Simulation summary

Calculations on CrPt2 (I4/mmm) with rSCAN yield a density of states N(E) averaged over approximately E_F ± 0.4 eV of 0.664 states/eV per atom and a largest on-site spin moment of 2.954 μB.

With rVV10, we obtain for rhombohedral HfMoS₆Ta (R3) a density of states N(E) averaged over approximately E_F ± 0.2 eV of 0.455 states/eV per atom, a spin polarisation in the vicinity of the Fermi level of 17.82 % and a largest on-site spin moment of 1.507 μB.

With DFT-r2SCAN, we obtain for ZrNb3C2P2 (P3m1) a calculated density of 6.703 g cm⁻³, a ⟨d_NN⟩ of 2.333 Å, an a of 3.335 Å, a c of 11.72 Å and an average Zr-site bond length (3 nearest neighbors) of 2.304 Å.

With rigid-ion Morse (force field), we obtain for orthorhombic Fe₂O₅Sr₂ (Pbcm) (+1.6% uniaxial strain along [010]) (remark: doubtful: it relaxed to a cell whose proportions differ from the given one's by over 8%) a total energy per atom referenced to zero strain of 1.066 meV/atom and a σ (uniaxial, tension positive) of 1.630 GPa.

Calculations on monoclinic ordered In₀.₈Al₀.₁Ga₀.₁P₀.₆As₀.₄ (C2) with PET-OMAD-S (machine-learned potential) yield a formation energy from the elements of -0.2 eV/atom.

Calculations on VS (P63mc) with optPBE-vdW yield a density of states N(E) averaged over approximately E_F ± 0.2 eV of 1.018 states/eV per atom, a Fermi velocity averaged over the Fermi surface of 2.120 10⁵ m/s, a spin polarisation in the vicinity of the Fermi level of 11.66 % and a largest on-site spin moment of 2.400 μB.

Calculations on monoclinic AgCu₂Ru (P2/m) (+1.2% biaxial strain in the (001) plane) with DFT-r2SCAN yield a density of states N(E) averaged over approximately E_F ± 0.2 eV of 0.430 states/eV per atom, a Fermi velocity averaged over the Fermi surface of 5.114 10⁵ m/s, a total energy per atom referenced to zero strain of 4.300 meV/atom and an average in-plane normal stress (+ tensile, − compressive) of 4.139 GPa.

Calculations on TiGe (Cmmm) with MS2 (remark: doubtful: it includes the strain energy of another functional's geometry) yield a formation energy from the elements of -0.6 eV/atom.

Calculations on MgZn3STe3 (Amm2) with PET-OMat-S (machine-learned potential) (remark: without LO-TO splitting) yield a highest phonon wavenumber at q = 0 (without LO–TO splitting) of 293 cm-1.

With rev-vdW-DF2, we obtain for monoclinic Mo₂ReS₄Se₂ (Cm) (at 4 GPa) a volume per atom of 17 Å^3/atom.

Calculations on trigonal AgCoF₆Rh (P312) with DFT-HSE06 yield a threshold energy for strong absorption (10 per micrometer) of 3.921 eV, a power reflection coefficient at 589 nm of 7.071 %, a n(589 nm) of 1.724, a 589 nm extinction coefficient of 0.000, a n(193 nm) of 1.603 and a 193 nm extinction coefficient of 0.097.

Calculations on hexagonal InS₂Sc (P6₃/mmc) with DFT-HSE06 yield an a of 3.738 Å, a c of 14.94 Å, a calculated density of 4.113 g cm⁻³, a ⟨d_NN⟩ of 2.731 Å, a d_min(In–first shell) of 3.157 Å and a maximum distance from In to its first-shell neighbors of 3.157 Å.